Computed values

Task: estimate the r2SCAN with HSE06 band edges result for a S_O center in CuGaOS (P2_1/c) (growth conditions giving the lowest defect formation energy).
Answer: defect formation energy of the 0 charge state for E_F at the valence band edge 0.99 eV

Task: estimate the r2SCAN with HSE06 band edges result for a Zr_La center in La2ZnPtO6 (P2_1/c) (growth conditions giving the lowest defect formation energy).
Answer: defect formation energy of the +1 charge state for E_F at the valence band edge 0.16 eV, defect formation energy of the 0 charge state for E_F at the valence band edge 2.70 eV and defect formation energy of the -1 charge state for E_F at the valence band edge 5.25 eV

Task: estimate the r2SCAN with HSE06 band edges result for a N_Se center in Ga2GeSe (I-42d) (growth conditions giving the lowest defect formation energy).
Answer: defect formation energy of the 0 charge state for E_F at the valence band edge 2.19 eV and defect formation energy of the -1 charge state for E_F at the valence band edge 2.23 eV

Q: What does r2SCAN with HSE06 band edges give for an As_Ge center in KTP-type KGeO(PO4) (4a position (0.25, 0.75, 0.81), optimal growth conditions for forming this defect) (remark: further charges may be stable)?
A: The defect formation energy of the +1 charge state for E_F at the valence band edge is -2.41 eV, the defect formation energy of the 0 charge state for E_F at the valence band edge is 1.47 eV and the defect formation energy of the -1 charge state for E_F at the valence band edge is 5.24 eV.

Q: What does r2SCAN with HSE06 band edges give for a F_O center in Bi3InMo2O12 (C2/c) (Wyckoff site 8f, x = 0.05, y = 0.29, z = 0.53, optimal growth conditions for forming this defect) (remark: further charges may be stable)?
A: The defect formation energy of the +1 charge state for E_F at the valence band edge is -2.44 eV, the defect formation energy of the 0 charge state for E_F at the valence band edge is 0.50 eV and the defect formation energy of the -1 charge state for E_F at the valence band edge is 4.85 eV.

Q: What does r2SCAN with HSE06 band edges give for a Sm_Ho center in Ho2Si4CN6 (P2_1/c) (site 4e, (x, y, z) = (0.17, 0.07, 0.91), μ limit with the lowest defect E_form) (remark: Its formation energy is below zero at every Fermi level, so either the crystal takes up this defect in bulk, or a competing phase that would limit it isn't listed)?
A: The defect formation energy of the +1 charge state for E_F at the valence band edge is -0.41 eV and the defect formation energy of the 0 charge state for E_F at the valence band edge is -0.19 eV.

Task: estimate the r2SCAN+rVV10 with HSE06 band edges result for a H_i center in TlCuThSe3 (Cmcm) (growth conditions giving the lowest defect formation energy).
Answer: defect formation energy of the +1 charge state for E_F at the valence band edge 0.91 eV, defect formation energy of the 0 charge state for E_F at the valence band edge 1.78 eV and defect formation energy of the -1 charge state for E_F at the valence band edge 2.72 eV

Task: estimate the r2SCAN with HSE06 band edges result for interstitial Cr in C (Fd-3m) (in the growth that favours it most).
Answer: defect formation energy of the +2 charge state for E_F at the valence band edge 13.48 eV, defect formation energy of the +1 charge state for E_F at the valence band edge 14.09 eV, defect formation energy of the 0 charge state for E_F at the valence band edge 15.42 eV, defect formation energy of the -1 charge state for E_F at the valence band edge 19.22 eV and defect formation energy of the -2 charge state for E_F at the valence band edge 24.47 eV

Task: estimate the r2SCAN+rVV10 with HSE06 band edges result for a H_i center in BiSb3Te6 (R-3m) (growth conditions giving the lowest defect formation energy).
Answer: defect formation energy of the +1 charge state for E_F at the valence band edge 1.41 eV and defect formation energy of the -1 charge state for E_F at the valence band edge 2.22 eV

Q: What does r2SCAN with HSE06 band edges give for a H_i center in Ba2Mg(BO3)2 (R-3m) (growth conditions giving the lowest defect formation energy)?
A: The defect formation energy of the +1 charge state for E_F at the valence band edge is -1.12 eV and the defect formation energy of the -1 charge state for E_F at the valence band edge is 5.62 eV.

Q: What does r2SCAN+rVV10 with HSE06 band edges give for a Te_As center in SrAs (P-62m) (Wyckoff site 4h, x = 1/3, y = 2/3, z = 0.21, optimal growth conditions for forming this defect)?
A: The defect formation energy of the +1 charge state for E_F at the valence band edge is 1.11 eV and the defect formation energy of the -1 charge state for E_F at the valence band edge is 1.42 eV.

Q: What does r2SCAN+rVV10 with HSE06 band edges give for a S_i center in 1T-PtS2 (growth conditions giving the lowest defect formation energy) (remark: further charges may be stable)?
A: The defect formation energy of the 0 charge state for E_F at the valence band edge is 1.97 eV.

Q: What does r2SCAN with HSE06 band edges give for a F_O center in CaZrV2O8 (I-4m2) (Wyckoff 8i, x = 0.32, y = 0, z = 0.06, growth conditions giving the defect its lowest formation energy) (remark: further charges may be stable)?
A: The defect formation energy of the +1 charge state for E_F at the valence band edge is -2.10 eV and the defect formation energy of the 0 charge state for E_F at the valence band edge is 0.92 eV.

Q: What does r2SCAN+rVV10 with HSE06 band edges give for a H_i center in CsKZrS3 (C2/c) (growth conditions giving the lowest defect formation energy) (remark: further charges may be stable)?
A: The defect formation energy of the +1 charge state for E_F at the valence band edge is -0.48 eV and the defect formation energy of the -1 charge state for E_F at the valence band edge is 3.40 eV.

Task: estimate the r2SCAN with HSE06 band edges result for a Vac_Mg center in chalcopyrite MgGeAs2 (growth conditions giving the lowest defect formation energy).
Answer: defect formation energy of the +2 charge state for E_F at the valence band edge 1.97 eV, defect formation energy of the +1 charge state for E_F at the valence band edge 2.14 eV, defect formation energy of the -1 charge state for E_F at the valence band edge 2.70 eV and defect formation energy of the -2 charge state for E_F at the valence band edge 3.08 eV

Task: estimate the r2SCAN with HSE06 band edges result for a Mg_Na center in Na3OCl (Pm-3m) (growth conditions giving the lowest defect formation energy) (remark: further charges may be stable).
Answer: defect formation energy of the +1 charge state for E_F at the valence band edge -1.23 eV and defect formation energy of the 0 charge state for E_F at the valence band edge 2.33 eV